Computed values

GaN (gallium mononitride), Al(Ga)–Li(Ga) complex, charge 0, spin 1, about C1 symmetry, nucleus: Ga with 4 N at 1.93 to 1.95 Å, 1.95 Å from the atom with the most spin, the lower in isotropic coupling's size of 2 such
functional: DFT-HSE06
remark: the isotropic part lacks core polarization
gallium-69 contact hyperfine constant: -50.0 MHz
axial hyperfine coupling constant b of ⁶⁹Ga (with A∥ = a + 2b): -0.64 MHz

β-gallia (space group C2/m), point defect K(Ga), charge -1, spin 1/2, on the Ga site with 6 O at a mean 2.00 Å, about C1 symmetry, nucleus: Ga with 4 O at 1.83 to 1.85 Å, 2.91 Å from the atom with the most spin
functional: PBEsol on HSE06 geometries
remark: this charge is never the stable one; the isotropic part lacks core polarization
gallium-69 contact hyperfine constant: -19.8 MHz
axial hyperfine coupling constant b of ⁶⁹Ga (with A∥ = a + 2b): 0.52 MHz